Calculated properties

When Sr₂MgH₆ (P-3m1) is calculated with r²SCAN+rVV10, the shear modulus μ is 41 GPa and the Young's modulus E is 96 GPa.
When NaV3O7 (Pmn21) is calculated with r²SCAN+U, the shear modulus μ is 26 GPa and the Young's modulus E is 65 GPa.
When barium trisulfide (BaS₃) (P-42₁m) is calculated with r2SCAN, the shear modulus μ is 23 GPa and the Young's modulus E is 58 GPa.
When TiNb3C4 (R-3m) is calculated with r2SCAN, the shear modulus μ is 210 GPa and the Young's modulus E is 510 GPa.
When Cu3AsSe2S2 (Pmn21) is calculated with r2SCAN, the shear modulus μ is 33 GPa and the Young's modulus E is 86 GPa.
When stannite Cu2CdGeSe4 (I-42m) is calculated with r²SCAN+rVV10, the shear modulus μ is 24 GPa and the Young's modulus E is 65 GPa.
When Cu₂ZnSiSe₃S (Cm) is calculated with r2SCAN, the shear modulus μ is 33 GPa and the Young's modulus E is 86 GPa.
When C11b HfPd₂ is calculated with r2SCAN, the shear modulus μ is 43 GPa and the Young's modulus E is 120 GPa.